Simulation summary

At the r2SCAN meta-GGA level, Ga3In3P2Sb2As2 (C2, no. 5) shows a volume per atom of 26.6 A^3/atom.
According to DFT (PBEsol), SnGe2Se2Te(110) surface (Cmc21, no. 36) (5.7-Å-thick slab) has a calculated minimum direct energy gap of 0.892 eV.
According to SevenNet-l3i5 (machine-learned potential), F substituting for O (next to 2 Hf and 1 Nb) in HfNbO4 (P-421m) (1 in 16) has a substitutional energy of 0.27 eV.
At the DFT (PBEsol) level, InZr3 (P63/mmc, no. 194) (remark: doubtful: the average over energy may be far from the value at the Fermi level itself, and can even change the other way) shows a near-Fermi-level density of states (DOS, window half-width ≈ 0.4 eV) of 0.923 states/eV per atom.
According to r2SCAN meta-GGA, ordered Zn0.5Cd0.5SnSb2 (I-4, no. 82) has a formation energy referenced to the I-42d phases of ZnSnSb2 and CdSnSb2 of 4.604 meV/atom.
At the DFT (PBEsol) level, SrCaPdGa (Amm2) (remark: without LO-TO splitting) shows a highest-frequency Γ mode without LO–TO splitting of 199 cm-1.
According to DFT (PBEsol), NiNb8 (I4/mmm, no. 139) has a volume per atom of 16.8 A^3/atom.
At the DFT-LDA level, Ti3Te2 (I4/mmm, no. 139) shows a near-Fermi-level density of states (DOS, window half-width ≈ 0.4 eV) of 0.885 states/eV per atom.
At the DFT (PBEsol) level, the (101) surface of BaLa2O2 (I4/mmm) (12.2 Å film) shows a near-Fermi-level density of states (DOS, window half-width ≈ 0.2 eV) of 1.139 states/eV per atom.
According to SCAN+rVV10, the (110) surface of KTaN2 (I-42d) (6.1 Å film) has an E_vac − E_VBM of 3.56 eV.
At the HSE06 hybrid DFT level, Si incorporated on the As sublattice (site 2 of 3) in Ga6As5Sb (Pmm2, no. 25) (1 out of 20) shows a calculated maximum gap around the Fermi energy of 0.865 eV and a calculated energy gap between occupied and unoccupied states of 0.000 eV.
At the DFT (PBEsol) level, Al3Ag3WTi (Pmmm, no. 47) shows a volume per atom of 15.9 A^3/atom.
According to DFT (PBEsol), lead sulfide(11-20) surface (P63/mmc, no. 194) (12.2-Å-thick slab) has a specific surface energy of 0.37 J m-2.
At the MS0 level, As substituting for Te in Rb2KTeH (P4/mmm) (1 in 8) (remark: doubtful: it includes the strain energy of another functional's geometry) shows a substitutional energy of 2.75 eV.
At the DFT (PBEsol) level, U4SbPN4 (Cmmm, no. 65) shows a ρ_calc of 11.55 g cm⁻³, a mean nearest-neighbor separation of 2.413 Å, a lattice parameter a of 5.321 Å, a b-axis length of 11.79 Å, a cell parameter along the c axis of 5.320 Å and an average distance between Sb and its 22 nearest neighbours of 3.492 Å.
At the rVV10 level, a neutral vacancy on the Se sublattice (site 4 of 5) in ordered TiPtSe2.5Te1.5 (P3m1, no. 156) (36-atom supercell, referenced to the pure elements) shows a formation energy of 1.38 eV.
At the rVV10 level, SnGe3Pb5C (R3m, no. 160) shows an enthalpy of formation of 0.46 eV per atom.
At the r2SCAN meta-GGA level, a neutral vacancy on the Ge sublattice in Co4Hf3Ge2Si2 (Immm, no. 71) (33-atom supercell, referenced to the pure elements) shows a formation energy of 2.95 eV.
According to r2SCAN meta-GGA, neutral interstitial In in In3La9O2 (P-3m1, no. 164) (28-atom simulation cell) has a near-Fermi-level density of states (DOS, window half-width ≈ 0.4 eV) of 0.848 states/eV per atom.
At the r2SCAN meta-GGA level, the (100) surface of Al5P2Sb3 (I-4m2) (6.2 Å film) shows a specific surface energy of 0.76 J m-2.
At the r²SCAN+D3(BJ) level, InAg4(10-11) surface (R-3m, no. 166) (7.7-Å-thick slab) shows a near-Fermi-level density of states (DOS, window half-width ≈ 0.2 eV) of 0.323 states/eV per atom.
According to DFT-LDA, a neutral Te vacancy (next to 3 Cd and 1 Mg) in MgCd3ZnTe5 (Cm) (30-atom cell, from the pure elements) (remark: doubtful) has a formation energy of 2.65 eV.
At the r2SCAN meta-GGA level, Zn incorporated on the Pd sublattice in Pd2B (Pnnm, no. 58) (1 out of 16) shows a substitutional energy of 1.11 eV.
At the r2SCAN meta-GGA level, GaPd6Ba2As(11-20) surface (R-3m, no. 166) (9.9-Å-thick slab) shows a calculated band gap of 0.00 eV.